r2SCAN predicts that the point defect Irᵢ in monoclinic HfO₂ (net charge -1 e) (remark: such values missed their lab check, which had only other elements; the frozen core may make Hf's shifts 10 to 20% too large) has a hafnium 4f initial-state core-level shift (CLS) in binding energy with respect to the pristine crystal, for the one atom with the lower value among 2 inequivalent types 2.6 Å from the center of the defect of -0.44 eV, a Hf 4f BE shift vs. defect-free bulk in the initial-state approximation (single atom 2.6 Å from the defect centre, higher-valued of 2 environments at this distance) of -0.38 eV, a hafnium 4f initial-state core-level shift (CLS) in binding energy with respect to the pristine crystal, for the one atom with the lower value among 2 inequivalent types 2.7 Å from the center of the defect of -0.43 eV, a Hf 4f BE shift vs. defect-free bulk in the initial-state approximation (single atom 2.7 Å from the defect centre, higher-valued of 2 environments at this distance) of -0.20 eV, an initial-state chemical shift of the hafnium 4f binding energy for one atom 2.8 Å from the centre of the defect, referenced to the perfect lattice of -0.32 eV and an initial-state chemical shift of the hafnium 4f binding energy for one atom 2.9 Å from the centre of the defect, referenced to the perfect lattice of -0.01 eV.
r2SCAN gives the point defect C_{O} in monoclinic ordered Hf₀.₅Zr₀.₅O₂ [Pc, monoclinic] (polar orthorhombic phase, alternating Hf/Zr (001) layers, charge state +2, O site coordinated by 2 Hf (2.12–2.24 Å) and 2 Zr (2.15–2.26 Å)) (remark: such values missed their lab check, which had only other elements; the frozen core may make Hf's shifts 10 to 20% too large) an initial-state chemical shift of the hafnium 4f binding energy for one atom 2.1 Å from the centre of the defect, referenced to the perfect lattice of -0.32 eV and an initial-state chemical shift of the hafnium 4f binding energy for one atom 3.0 Å from the centre of the defect, referenced to the perfect lattice of 0.27 eV.